Simulation summary

| formula | symmetry | system | functional | remark | surface formation energy [J/m^2] |
|---|---|---|---|---|---|
| rhombohedral Ti₃Ru₄Si (titanium ruthenium silicide) | R3̄m, rhombohedral | (022̄1) surface plane | DFT-r2SCAN | - | 3.0 |
| Cu2HgGeTe3Se | Cm | (111) surface | r2SCAN+rVV10 | - | 0.5 |
| MgZnO2 | P3m1 | (10-10) surface | r2SCAN+rVV10 | - | 1.5 |
| orthorhombic Fe₅B₆ (iron boride) | Cmmm, orthorhombic | (151) surface plane | r2SCAN+rVV10 | - | 2.4 |
| tetragonal CsAuSnS₃ (cesium gold tin sulfide) | P4/mcc, tetragonal | (112) surface plane | r2SCAN+rVV10 | - | 0.5 |
| trigonal Nb₂PdTe₆ (niobium palladium telluride) | P3̄1m, trigonal | (0001) surface plane | r2SCAN+rVV10 | - | 0.2 |
| cubic Sr₃AsN | Pm3̄m, cubic | (210) surface plane | DFT-r2SCAN | may be polar | 0.8 |
| hexagonal Zr-Ag-Zn compound ZrAgZn | P6₃/mmc, hexagonal | (101̄3) surface plane | DFT-r2SCAN | - | 1.5 |